DFT results

Formula & Case & Theory & Remark & Result \\
\hline
molecular N2 interstitial defect in amorphous InZnO (In/Zn = 1/3) & mean over sites next to voids & HSE06 + transition-state theory with r2SCAN prefactors & a learned potential made the glass; not checked against measurements; a lower hop is often missed; one hop doesn't show how mobile it is & lg of the lowest-barrier N2 hop rate in s⁻¹ at 100 °C and charge 0 -6.7; lg of the lowest-barrier N2 hop rate in s⁻¹ at 250 °C and charge 0 -1.1; lg of the lowest-barrier N2 hop rate in s⁻¹ at 400 °C and charge 0 2.1 \\
oxygen vacancy in amorphous indium–gallium–zinc oxide (In:Ga:Zn atomic ratio 1:1:2) & averaged across sites & DD-PBE0 + transition-state theory with r2SCAN prefactors & a learned potential made the glass; not checked against measurements; leaves out hops that are too fast for the theory, which lowers the mean & log10 rate constant (s⁻¹) at 400 °C for the lowest-barrier vacancy migration step, q = +2 7.9 \\
O interstitial in amorphous In-Ga-Zn-O (In:Ga:Zn = 1:3:6) & averaged across sites & r2SCAN + transition-state theory & a learned potential made the glass; not checked against measurements; it may sooner change its charge at most sites; a lower hop is often missed & log10 Γ for the lowest-barrier hop of the O–O bond onto a different pair of O, Γ in s⁻¹, q = 0, 100 °C -0.5; log10 Γ for the lowest-barrier hop of the O–O bond onto a different pair of O, Γ in s⁻¹, q = 0, 250 °C 3.3; log10 Γ for the lowest-barrier hop of the O–O bond onto a different pair of O, Γ in s⁻¹, q = 0, 400 °C 5.5 \\
oxygen vacancy in amorphous indium–gallium–zinc oxide (In:Ga:Zn atomic ratio 1:2:1) & averaged across sites & HISS + transition-state theory with r2SCAN prefactors & a learned potential made the glass; not checked against measurements; leaves out hops that are too fast for the theory, which lowers the mean & log10 rate constant (s⁻¹) at 250 °C for the lowest-barrier vacancy migration step, q = +2 6.4; log10 rate constant (s⁻¹) at 400 °C for the lowest-barrier vacancy migration step, q = +2 7.9 \\
O interstitial in amorphous In-Ga-Zn-O (In:Ga:Zn = 1:4:1) & averaged across sites & HISS + transition-state theory with r2SCAN prefactors & a learned potential made the glass; not checked against measurements; it may sooner change its charge at some sites; a lower hop is often missed; leaves out hops that are too fast for the theory, which lowers the mean & log10 Γ for the lowest-barrier hop of the extra oxide ion, Γ in s⁻¹, q = -2, 100 °C -1.3; log10 Γ for the lowest-barrier hop of the extra oxide ion, Γ in s⁻¹, q = -2, 250 °C 2.7; log10 Γ for the lowest-barrier hop of the extra oxide ion, Γ in s⁻¹, q = -2, 400 °C 5.0 \\
O vacancy in amorphous Ga–Zn–O with a cation ratio Ga:Zn of 2:1 & averaged across sites & HSE06 + transition-state theory with r2SCAN prefactors & a learned potential made the glass; not checked against measurements; in r2SCAN it would probably ionise first at most sites; a larger cell would probably lower r2SCAN's barrier at some sites & log10 rate constant (s⁻¹) at 100 °C for the lowest-barrier vacancy migration step, q = 0 -11.1; log10 rate constant (s⁻¹) at 400 °C for the lowest-barrier vacancy migration step, q = 0 0.0 \\
O interstitial in amorphous In-Ga-Zn-O (In:Ga:Zn = 2:1:1) & averaged across sites & HSE06 + transition-state theory with r2SCAN prefactors & a learned potential made the glass; not checked against measurements; it may sooner change its charge at most sites; a lower hop is often missed; leaves out hops that are too fast for the theory, which lowers the mean & log10 Γ for the lowest-barrier hop of the extra oxide ion, Γ in s⁻¹, q = -2, 400 °C 5.9 \\
oxygen interstitial defect in a-In-Ga-O, In/Ga = 2/1 & averaged across sites & HSE06 + transition-state theory with r2SCAN prefactors & a learned potential made the glass; not checked against measurements; it may sooner change its charge at most sites; a lower hop is often missed & log10 Γ for the lowest-barrier hop of the O–O bond onto a different pair of O, Γ in s⁻¹, q = 0, 100 °C -5.2; log10 Γ for the lowest-barrier hop of the O–O bond onto a different pair of O, Γ in s⁻¹, q = 0, 250 °C 0.1; log10 Γ for the lowest-barrier hop of the O–O bond onto a different pair of O, Γ in s⁻¹, q = 0, 400 °C 3.0 \\
O interstitial in amorphous In-Ga-Zn-O (In:Ga:Zn = 1:1:4) & averaged across sites & HSE06 (relaxed in HSE06) + transition-state theory with r2SCAN prefactors & a learned potential made the glass; not checked against measurements; it may sooner change its charge at some sites; a lower hop is often missed & log10 Γ for the lowest-barrier hop of the extra oxide ion, Γ in s⁻¹, q = -2, 100 °C 2.9; log10 Γ for the lowest-barrier hop of the extra oxide ion, Γ in s⁻¹, q = -2, 250 °C 5.7; log10 Γ for the lowest-barrier hop of the extra oxide ion, Γ in s⁻¹, q = -2, 400 °C 7.3 \\
O vacancy in amorphous In–Ga–O with a cation ratio In:Ga of 1:2 & averaged across sites & DD-PBE0 + transition-state theory with r2SCAN prefactors & a learned potential made the glass; not checked against measurements; in r2SCAN it would probably ionise first at most sites; a larger cell would probably lower r2SCAN's barrier at most sites & log10 rate constant (s⁻¹) at 100 °C for the lowest-barrier vacancy migration step, q = 0 -10.0; log10 rate constant (s⁻¹) at 400 °C for the lowest-barrier vacancy migration step, q = 0 0.5 \\
doubly H-occupied O vacancy in amorphous indium zinc oxide (In/Zn = 1/2) & averaged across sites & r2SCAN + transition-state theory & a learned potential made the glass; not checked against measurements & log10 rate constant (s⁻¹) at 100 °C for M–H → M′–H transfer over the lowest barrier, q = 0 4.9; log10 rate constant (s⁻¹) at 250 °C for M–H → M′–H transfer over the lowest barrier, q = 0 7.3; log10 rate constant (s⁻¹) at 400 °C for M–H → M′–H transfer over the lowest barrier, q = 0 8.6 \\
single H atom trapped in an O vacancy in low-density amorphous InGaZnO4 (5.53 g cm⁻³) & averaged across sites & HISS + transition-state theory with r2SCAN prefactors & a learned potential made the glass; not checked against measurements & log10 rate constant (s⁻¹) at 100 °C for M–H → M′–H transfer over the lowest barrier, q = +1 -6.9; log10 rate constant (s⁻¹) at 250 °C for M–H → M′–H transfer over the lowest barrier, q = +1 -1.0; log10 rate constant (s⁻¹) at 400 °C for M–H → M′–H transfer over the lowest barrier, q = +1 2.2 \\
O interstitial in amorphous In-Ga-Zn-O (In:Ga:Zn = 4:2:3) & averaged across sites & r2SCAN + transition-state theory & a learned potential made the glass; not checked against measurements; it may sooner change its charge at most sites; a lower hop is often missed & log10 Γ for the lowest-barrier hop of the O–O bond onto a different pair of O, Γ in s⁻¹, q = 0, 100 °C 0.2; log10 Γ for the lowest-barrier hop of the O–O bond onto a different pair of O, Γ in s⁻¹, q = 0, 250 °C 3.9; log10 Γ for the lowest-barrier hop of the O–O bond onto a different pair of O, Γ in s⁻¹, q = 0, 400 °C 5.9 \\
O-vacancy-bound H (one per vacancy) in a-In2O3 with 150 atoms per cell & averaged across sites & HSE06 (relaxed in HSE06) + transition-state theory with r2SCAN prefactors & a learned potential made the glass; not checked against measurements; only 5 of 12 sites gave a value; in r2SCAN it would probably ionise first at some sites & log10(k/s⁻¹) for the lowest-barrier M–H → hydroxyl conversion at 100 °C, q = +1 0.0; log10(k/s⁻¹) for the lowest-barrier M–H → hydroxyl conversion at 250 °C, q = +1 3.8; log10(k/s⁻¹) for the lowest-barrier M–H → hydroxyl conversion at 400 °C, q = +1 6.0 \\
O vacancy occupied by a single H atom in amorphous In-W-Zn-O (In:W:Zn = 3:1:2) & averaged across sites & HSE06 (relaxed in HSE06) + transition-state theory with r2SCAN prefactors & a learned potential made the glass; not checked against measurements & log10(k/s⁻¹) for the lowest-barrier M–H → hydroxyl conversion at 100 °C, q = +1 -0.3; log10(k/s⁻¹) for the lowest-barrier M–H → hydroxyl conversion at 250 °C, q = +1 3.5; log10(k/s⁻¹) for the lowest-barrier M–H → hydroxyl conversion at 400 °C, q = +1 5.6 \\
interstitial O2 in a-InGaZnO with In:Ga:Zn = 1:3:2 & mean over sites next to voids & HSE06 (relaxed in HSE06) + transition-state theory with r2SCAN prefactors & a learned potential made the glass; not checked against measurements; it may sooner change its charge at most sites; a lower hop is often missed; one hop doesn't show how mobile it is & lg of the lowest-barrier O2 hop rate in s⁻¹ at 100 °C and charge 0 -12.5; lg of the lowest-barrier O2 hop rate in s⁻¹ at 250 °C and charge 0 -5.4; lg of the lowest-barrier O2 hop rate in s⁻¹ at 400 °C and charge 0 -1.5 \\